DFT results

| Crystal | Symmetry | Case | lab value | Method | Remark | Result |
|---|---|---|---|---|---|---|
| Cd3PCl3 | Pm | - | Cd3PCl3 (phase not stated): optical gap 2.7 eV (UV-visible absorption) | hybrid DFT (HSE06) | - | calculated largest energy gap near the Fermi level 2.039 eV; calculated HOMO-LUMO energy gap ΔE_HL 2.039 eV |
| Ge1 Sn4 Te5 | I4, tetragonal | - | - | hybrid DFT (HSE06) | - | unit cell dimension a 9.940 angstrom; cell parameter along the c axis 6.356 angstrom; mass density 6.269 g/cc; average nearest-neighbor distance ⟨d_NN⟩ 2.965 angstrom; shortest interatomic distance 2.775 angstrom |
| Ruddlesden–Popper Sr₃Ti₂O₇ | I4/mmm, tetragonal | Cd dopant on a Ti site, 1 of 8 replaced | - | DFT (r2SCAN) | - | substitution energy E_sub 10.82 eV |
| intermetallic CaPt₂In₇ | Fmmm, orthorhombic | Zn dopant on an In site (12-fold site), 1 of 21 replaced | - | DFT (r2SCAN) | - | substitution energy E_sub 0.51 eV |
| Pb₂PdCl₆ (lead palladium chloride) | P2₁/c, monoclinic | (001) facet, 4.0 Å slab | - | hybrid DFT (HSE06) | - | average nearest-neighbor distance ⟨d_NN⟩ 2.447 angstrom; slab thickness between the outermost nuclei 3.376 angstrom; shortest interatomic distance 2.308 angstrom |
| Br1 I1 Sc1 | P2₁/m, monoclinic | freestanding sheet, 1-layer slab | - | mBEEF | - | calculated bandgap 0.00 eV |
| CuAu₂Te₄ (copper gold telluride) | C2/m, monoclinic | (110) facet, 7.9 Å slab | - | DFT (LDA) | - | density of electronic states g(E) within roughly 0.2 eV on either side of the Fermi level 0.390 states/eV per atom |
| SrCuZnGe2 | P4/nmm | (100) surface, 6.4 Å film | - | MACE-MPA-0 (machine-learned potential) | - | specific surface energy 0.74 J/m^2 |
| intermetallic La₂AgAu | Pmn2₁, orthorhombic | - | - | SevenNet-l3i5 (machine-learned potential) | - | Hill-averaged shear modulus G_H 10.11 GPa; VRH-averaged elastic modulus E 28.58 GPa; highest zone-center phonon frequency of the computed cell 110.3 cm^-1; excess enthalpy over a mechanical mixture of Pnma LaAu and Pnma LaAg 5.324 meV per atom; VRH Poisson's ratio 0.413; speed of sound (longitudinal, polycrystalline) 2.844 km s⁻¹ |
| Cl6 Ge1 Tl1 V1 | P312, trigonal | neutral O interstitial defect, 27-atom supercell, referenced to the pure elements | - | hybrid DFT (HSE06) | doubtful: it includes the strain energy of another functional's geometry | energy of formation 1.07 eV |
| intermetallic Ni₃AgSn₂Bi(010) | Cm, monoclinic | 8.3 Å slab | - | DFT-PBEsol | - | WF 4.44 eV |
| KPO₂F₂ (potassium difluorophosphate) | Pnma, orthorhombic | As dopant on a P site, 1 of 4 replaced | - | hybrid DFT (HSE06) | - | substitution energy E_sub 4.09 eV |